TiAlGa (Ga content 50%) in P4/mmm, tetragonal, random solid solution by DFT (r2SCAN) -> average magnitude of the local Ti spin moment (atomic spheres) 0.11 Bohr magnetons
(001) tetragonal Ag2GeMgO4 surface in I-4, tetragonal, terminated by a half-occupied layer of AgMg, with 2 O beneath, from the bulk band edges by hybrid DFT (HSE06) -> EA 5.14 eV
monoclinic HfO4Zr in Pc, monoclinic, Sc–Ti defect pair (ScHf–TiHf), compositionally ordered alloy by PBE0 (remark: the host may rearrange around Sc_Hf–Ti_Hf(+1)) -> (+/0) level relative to the valence band maximum 0.87 eV
(001) triclinic AlCCl4CuO surface in P-1, triclinic, Cl-terminated, with Cl and CuAlCO beneath by r2SCAN+rVV10 -> isotropic surface stress f (tensile positive) 0.2 N/m
Ca(SCN)2 in C2/c, Eu on Ca's site by r2SCAN with HSE06 band edges -> full width at half maximum of the emission band at 300 K for electron capture at charge +1 0.40 eV
Mg6ZrO8 in Fm-3m, Mg vacancy, in the growth that favours it most by r2SCAN with HSE06 band edges (remark: The perfect crystal gains by a distortion that a defect or a carrier set off in another calculation, so it is probably unstable at 0 K, and these numbers are for the undistorted form) -> E_form at the VBM (q = -1) 4.52 eV, E_form at the VBM (q = -2) 6.14 eV
(1-11) triclinic Ba2MoNdO6 surface in P-1, triclinic, O-terminated, with O and O beneath by r2SCAN+U (remark: 4f levels left out) -> isotropic surface stress f (tensile positive) 0.4 N/m
periclase (MgO), B–vacancy defect pair (BMg–VMg) by hybrid DFT (HSE06) (remark: some electrons of B_Mg(-2) may be the host's own) -> association energy (n-type limit, E_F = E_c, energy cost of separating the pair) 0.67 eV
monoclinic O13P4Sb2 in C2/c, monoclinic by r2SCAN+rVV10 -> single-layer ionisation potential 7.42 eV, electron affinity of an isolated layer 2.03 eV, out-of-plane distance between a layer's outermost nuclei 4.68 Å, bulk interlayer spacing 6.41 Å, closest interlayer contact distance 2.86 Å
La(CN2)Cl in P21/m, interstitial N, in equilibrium with the phases into which the crystal would decompose by r2SCAN with HSE06 band edges (remark: further charges may be stable) -> E_form at the VBM (q = +3) 2.05 eV, E_form at the VBM (q = +2) 2.52 eV, E_form at the VBM (q = +1) 3.83 eV, E_form at the VBM (q = 0) 4.96 eV, E_form at the VBM (q = -1) 6.92 eV, E_form at the VBM (q = -2) 10.03 eV
elpasolite Cs2NaScF6 in Fm-3m, cubic, Sc antisite on the Na site by r2SCAN with HSE06 band edges -> (2+/+) level relative to the valence band maximum 7.05 eV, (2+/+) level's depth below the conduction band minimum 2.40 eV, (+/0) level relative to the valence band maximum 8.22 eV, donor ionization energy (+/0) 1.22 eV, acceptor ionization energy (0/-) 8.66 eV, (0/-) level's depth below the conduction band minimum 0.78 eV
(101) orthorhombic FeSiU surface in Pnma, orthorhombic, U-terminated, with USi beneath by DFT (r2SCAN) -> displacement of surface uranium atoms away from the middle of the slab -0.09 Å
triclinic C20H10F2N2O2 in P-1, triclinic, C-site vacancy (VC), chemical potentials from equilibrium with the compound's decomposition products, position 2i, (x, y, z) = (0.31, 0.57, 0.87) by r2SCAN+rVV10 with HSE06 band edges -> midgap formation energy 0.82 eV
(10-14) rhombohedral As2GeSe4 surface in R-3m, rhombohedral, terminated by a half-occupied layer of Ge, with Se beneath by r2SCAN+rVV10 -> E − E_VBM of occupied surface states 0.16 eV, isotropic surface stress f (tensile positive) -0.5 N/m
tetragonal Nb2NiRuSn2 in I-42d, tetragonal, B atom occupying a Sn lattice site (BSn) by r2SCAN with HSE06 band edges (remark: further charges may be stable) -> (+/-) level relative to the valence band maximum 0.24 eV, (+/-) level's depth below the conduction band minimum 0.32 eV
baddeleyite-type HfO2, Mg–vacancy defect pair (MgHf–VO) by DFT (r2SCAN) (remark: the host may rearrange around Mg_Hf–v_O(+2)) -> association energy (Mg_{Hf}^× + V_{O}^•• → (Mg_{Hf}–V_{O})^••, energy cost of separating the pair) 1.04 eV